Computed values

1. vapor-phase ligand metathesis of TaBr5 with AlH3 giving TaHBr4 and AlH2Br: PW6B95-D3(BJ)//ωB97X-D3(BJ) (remark: not checked against measurements) relative enthalpy ΔH of the singlet TS in step 2 of 2 at 298 K (separated reactants as zero) -108.1 kJ mol⁻¹
2. bare Ir(111), surface Ir atom (bonded to 9 Ir, and to N of the adsorbate; 0.2 Å above the adsorbate-free surface's top heavy atom; one of 3 alike) beside intact adsorbed HfCp(NMe2)3, coverage 0.98 per nm²: r²SCAN ΔSCF on r²SCAN+rVV10 geometries (remark: its lab check passed, but had no case like this) Fermi-referenced Ir 4f7/2 XPS binding energy calibrated to a single measured peak 60.63 eV, XPS chemical shift of Ir 4f7/2 from the substrate component -0.18 eV, initial-state component of the Ir 4f7/2 binding energy shift with respect to the substrate line -0.29 eV, final-state term of ΔEB(Ir 4f7/2) relative to the substrate peak 0.11 eV
3. gaseous germanium dichloride (GeCl2), Ge atom (bonded to 2 Cl), isolated molecule: HSE06 ΔSCF on r²SCAN+rVV10 geometries (remark: a 3p hole stands in for the 3d one) vacuum-referenced Ge 3d5/2 core-level binding energy calibrated against one experimental peak 38.67 eV, Ge 3d5/2 core-level shift with respect to Ge bound to 4 H atoms in gaseous GeH4 1.82 eV
4. amorphous SiO2 surface with an OH density of 4.1 nm⁻², HfCl4 adsorbed on a full inhibitor layer of methanesulfonic acid (bound by MeSO3H + OH* → CH3SO3* + H2O; 3.4 per nm²), 1.45 nm² cell, gas at 10 Pa: transition-state theory on rev-vdW-DF2//r²SCAN+rVV10 (remark: not checked against measurements; one patch of a glass that a learned potential made; the slab has a lower form; with estimated vibrations) log10 of the fractional coverage of physisorbed or chemisorbed intact molecules in equilibrium with the gas at 250 °C, not counting reactions -5.5
5. free pair of neutral carbon and potassium atoms, lowest electronic state found, classical scattering by the repulsive part of the potential, by centre-of-mass energy: scalar-relativistic ωB97M-V (remark: not checked against measurements) MTCS at 100 eV 2.05 Å², MTCS at 300 eV 1.13 Å², MTCS at 1000 eV 0.452 Å², MTCS at 3000 eV 0.174 Å²
6. reaction Cu(dmap)2* → Cu(CH3N(CH3)CH2C(CH3)O)(dmap)* + H* on Cu(111), dmap: 1-dimethylamino-2-propoxide: rev-vdW-DF2 (remark: this method missed its lab check) Ea from the adsorbed reactant 0.81 eV, ETS − E(gas-phase reactant) -1.44 eV
7. underdense amorphous InGaZnO4 of density 4.75 g/cm³, In atom (bonded to 5 O; 3.96 Å from the defect) at interstitial H (charge -1; as a hydroxyl; nearest metals In at 2.5 Å, Zn at 2.6 Å, In at 2.8 Å, Zn at 2.8 Å and Zn at 2.8 Å): LAK on r²SCAN geometries (remark: such values missed their lab check, which had only other elements; a learned potential made the glass; metals trap two of the electrons, and in HSE06 such forms are almost never as stable as charge +1; includes a lasting rearrangement of the glass) ¹¹⁵In quadrupolar coupling constant C_Q -126 MHz
8. Ti-doped monoclinic ZrO2 (P21/c) with 12.5% of cation sites substituted, clamped to the polar phase's (111) plane at 0% biaxial strain, in its own lowest orientation, one quasi-random Zr28Ti4O64 cell: DFT (PBEsol) (remark: not checked against measurements; the monoclinic phase is strongly distorted) εr^S (static, mean) 31.0, static out-of-plane κ at fixed strain, long axis ≈55° and twofold axis ≈55° from the film normal, normal within its acute angle 28.4, one third of the trace of the optical dielectric tensor 5.50, lowest principal static κ at fixed strain 19.6, second-largest principal static permittivity at constant strain 31.4, largest principal static dielectric constant at fixed strain 41.9